WMo2O6 (C222)
functional: HSE06
N(E) within ~0.2 eV of E_F: 0.507 states/eV per atom

Ag4NpO5 (I4/m)
functional: r²SCAN
N(E) within ~0.2 eV of E_F: 0.266 states/eV per atom
polycrystalline shear modulus in the Voigt-Reuss-Hill approximation: 24.15 GPa
VRH Young's modulus: 66.33 GPa
stiffness matrix element C11: 102.9 GPa
stiffness matrix element C12: 53.02 GPa
stiffness matrix element C13: 82.85 GPa

Co2RuAl4 (R3m)
functional: r²SCAN
remark: doubtful: the average over energy may be far from the value at the Fermi level itself, and can even change the other way
N(E) within ~0.2 eV of E_F: 0.491 states/eV per atom

YSi2 (P6/mmm), +1% uniaxial strain along [0001]
functional: TPSS
N(E) within ~0.2 eV of E_F: 0.569 states/eV per atom
Fermi velocity averaged over the Fermi surface: 7.159 10⁵ m/s

Ti4GaC2Se (P-6m2)
functional: SG4
N(E) within ~0.2 eV of E_F: 0.263 states/eV per atom

La3B2C2As2 (C2/m)
functional: r²SCAN
N(E) within ~0.2 eV of E_F: 0.254 states/eV per atom

PtPdAgIn (Pmmm)
functional: optPBE-vdW
N(E) within ~0.2 eV of E_F: 0.217 states/eV per atom

TaMn4Al3 (P4/mmm)
functional: WC
N(E) within ~0.2 eV of E_F: 0.908 states/eV per atom
spin polarization near the Fermi level: -65.88 %
maximum local spin moment: 2.130 μB

HfCr4Zn3 (P4/mmm), on the lattice of HfCr4Al3
functional: GGA-PBEsol
N(E) within ~0.2 eV of E_F: 0.925 states/eV per atom
spin polarization near the Fermi level: -15.37 %
polycrystalline shear modulus in the Voigt-Reuss-Hill approximation: 67.28 GPa
VRH Young's modulus: 169.3 GPa
stiffness matrix element C11: 180.8 GPa
stiffness matrix element C12: 97.59 GPa

Ta2Re7 (P-3m1)
functional: GGA-PBEsol
N(E) within ~0.2 eV of E_F: 0.762 states/eV per atom
polycrystalline shear modulus in the Voigt-Reuss-Hill approximation: 137.5 GPa
VRH Young's modulus: 363.3 GPa
stiffness matrix element C11: 535.3 GPa
stiffness matrix element C12: 251.6 GPa
stiffness matrix element C13: 238.0 GPa

cubic Nb3Sn, under uniaxial strain of +2.4% in the [001] direction, other dimensions fixed
functional: MS-PBEl
N(E) within ~0.2 eV of E_F: 1.266 states/eV per atom

VRh7 (P-6m2)
functional: PBEsol+SOC
N(E) within ~0.2 eV of E_F: 1.177 states/eV per atom

PuRh3 (Pm-3m), +3% (110) biaxial strain
functional: GGA-PBEsol
N(E) within ~0.2 eV of E_F: 4.285 states/eV per atom
Fermi velocity averaged over the Fermi surface: 0.977 10⁵ m/s
total energy per atom referenced to zero strain: 27.74 meV per atom
mean biaxial stress (tension positive): 9.777 GPa

MgCdTe2 (P4/mmm)
functional: HSE06
N(E) within ~0.2 eV of E_F: 0.227 states/eV per atom
Fermi velocity averaged over the Fermi surface: 3.613 10⁵ m/s
polycrystalline shear modulus in the Voigt-Reuss-Hill approximation: 27.56 GPa
VRH Young's modulus: 70.30 GPa
stiffness matrix element C11: 87.16 GPa
stiffness matrix element C12: 35.46 GPa

Ti3Rh2Cu2Al (Pmm2), +2.4% (001) biaxial strain
functional: GGA-PBEsol
N(E) within ~0.2 eV of E_F: 0.933 states/eV per atom
total energy per atom referenced to zero strain: 2.731 meV per atom
mean biaxial stress (tension positive): 1.623 GPa

TiMo2S6 (Cm), +2% biaxial strain in the (100) plane
functional: LDA
N(E) within ~0.2 eV of E_F: 0.375 states/eV per atom

V3Cr2 (R-3m)
functional: LDA
N(E) within ~0.2 eV of E_F: 0.876 states/eV per atom

V5S4 (I4/m)
functional: r²SCAN
N(E) within ~0.2 eV of E_F: 0.604 states/eV per atom

HfTe (P4/nmm)
functional: HISS
N(E) within ~0.2 eV of E_F: 0.539 states/eV per atom
Fermi velocity averaged over the Fermi surface: 3.353 10⁵ m/s

Ga3PAs2 (Immm)
functional: rVV10
N(E) within ~0.2 eV of E_F: 0.563 states/eV per atom

Fe5Ir4 (I4/mmm), strained +3.6% in shear between [110] and [001]
functional: HSE06
remark: not the ground state
N(E) within ~0.2 eV of E_F: 0.432 states/eV per atom
spin polarization near the Fermi level: 4.74 %
maximum local spin moment: 3.253 μB

AuAg2In2 (I4mm)
functional: r²SCAN
remark: doubtful: the k-mesh, or the interpolation on it, may be too coarse
N(E) within ~0.2 eV of E_F: 0.254 states/eV per atom

HfTi3Ge4 (Pmmm), +1.12% shear strain between [100] and [010]
functional: r²SCAN
N(E) within ~0.2 eV of E_F: 0.431 states/eV per atom
total energy per atom referenced to zero strain: 0.158 meV per atom
shear stress component: 0.291 GPa

Fe2CoPdNi4 (P4/mmm), fixed Fe2PtPdNi4 cell
functional: r²SCAN
N(E) within ~0.2 eV of E_F: 0.630 states/eV per atom
spin polarization near the Fermi level: -55.28 %
maximum local spin moment: 3.365 μB
orbital part of the moment on the most strongly magnetic element: 0.058 μB